Formula & System & Functional & Remark & Most stable defect charge state with the Fermi energy at the valence-band maximum of Si0.5Ge0.5 [e] & Favored charge state under n-type-limit conditions, E_F = E_C of Si0.5Ge0.5 [e] \\
\hline
V_Si near the interface of HfO2 over SiO2 on Si0.5Ge0.5(001) biaxially strained to Si & 7.4 Å from interface 1 toward the Si0.5Ge0.5 bulk, top (001) Si0.5Ge0.5/SiO2 boundary, bonds to 4 Si & TASK & one site in one model; shallow levels aren't counted; the defect moves or rebonds away from this site; its rebonding leaves an atom further out short of a bond & 1 & -2 \\
N on Si's site near the interface of pseudomorphic Si0.5Ge0.5 on Si(001) & 3.1 Å into the Si from interface 1 & HISS & one site in one model; shallow levels aren't counted & 0.00 & -1 \\